formula	symmetry	case	theory	result
ordered Zr₀.₅Ti₀.₅Se₂	P3̄m1	using the ZrSnSe₄ cell parameters	PBE+D3(BJ)	mean distance to the nearest neighbour 2.658 Å; mean distance from the Ti site to its 6 nearest neighbours 2.616 Å
Mg3Zn2O5	R-3m	+3% uniaxial strain along [0001]	PBEsol	energy relative to the unstrained cell 7.530 meV/atom; uniaxial stress, positive in tension 8.559 GPa
PbZnSSe	P4/mmm	-	PET-OMat-S (machine-learned potential)	volume 24.1 Å³ per atom
Fe3Mn	P4/mmm	-	PBEsol	density of states within about 0.2 eV of the Fermi level 1.120 states/eV per atom; mean Fermi velocity 2.730 10⁵ m/s; spin polarisation near the Fermi level 47.66 %; largest spin moment on one atom 2.042 μB
tetragonal PbTiO₃	-	(001) in-plane biaxial strain of +2%, no out-of-plane cell relaxation	PBE	energy relative to the unstrained cell 7.698 meV/atom; mean in-plane stress, positive in tension 4.534 GPa
GeC	P6₃/mmc	-	rev-vdW-DF2	volume 16.2 Å³ per atom
double perovskite Ba₂CuWO₆	-	-	PBEsol	formation energy -2.35 eV per atom
Mg2CdZnO4	C2/m	-	PBEsol	lattice constant a 10.24 Å; lattice constant b 3.076 Å; lattice constant c 5.367 Å; density 5.789 g/cm³; mean distance to the nearest neighbour 2.117 Å; β of the conventional cell 99.88 °